Calculated properties

Calculations on an In atom (with a share of the trapped electrons; neighbours O at 2.07, 2.19, 2.19, 2.23 and 2.41 Å; nearest metal In at 2.84 Å; 3.82 Å from the defect) at an O vacancy holding one H (charge -1; as H on metal; the missing O was bonded to 2 In and 1 Zn; nearest metals In at 1.9 Å, In at 2.0 Å, In at 2.6 Å, Ga at 3.2 Å and Ga at 3.3 Å) in amorphous InGaZnO4 (cooled at 270 K/ps) with HSE06 on r²SCAN geometries (remark: such values missed their lab check, which had only other elements; a learned potential made the glass; metals trap two of the electrons, and in HSE06 such forms are almost never as stable as charge +1; includes a lasting rearrangement of the glass) yield a QCC C_Q for In-115 of -135 MHz and an asymmetry parameter η of the electric field gradient tensor of 0.35.
Calculations on the reaction [C2H3O2]* + Hf(MeCp)2Me(OMe) → Me* + [C2H3O2]Hf(MeCp)2(OMe) (Hf(MeCp)2Me(OMe) = methoxo(methyl)bis(methylcyclopentadienyl)hafnium) at a full inhibitor layer of acetic acid (bound by AcOH + OH* → C2H3O2* + H2O; 3.4 per nm²), less one molecule per cell, on non-crystalline SiO$_2$ with 4.1 surface OH groups per square nanometer (1.45 nm² supercell, gas pressure 10 Pa) with transition-state theory on HSE06-D3(BJ)//r²SCAN+rVV10 (remark: not checked against measurements; an unconfirmed saddle; one patch of a glass that a learned potential made; the slab has a lower form; with estimated vibrations) yield a log10(k/s⁻¹) from the adsorbed state at 250 °C of -8.1.
With optB88-vdW//rev-vdW-DF2, we obtain for CH$_3$O coadsorbed with EtCp on Ru(0001) (EtCp preadsorbed at 1.9 nm⁻²) (in-plane cell area 1.59 nm²) (remark: the same calculation in rev-vdW-DF2 missed its lab check on clean surfaces; the clean surface's cell may differ in width) a change in adsorbate binding energy from the clean surface (positive = weakened, negative = strengthened) of 0.13 eV.
With rev-vdW-DF2, we obtain for an ordered monolayer of the carboxylic acid C3H6O2 (R-COOH → RCOO* + ½ H2, R = ethyl) on adsorbate-free Cu(111) surface (grafting density 3.64 molecules/nm², 1 per simulation cell) (remark: this kind of calculation missed its lab check) a monolayer height, measured from the uncoated surface's highest atom to the molecules' highest atom with H omitted of 4.3 angstrom.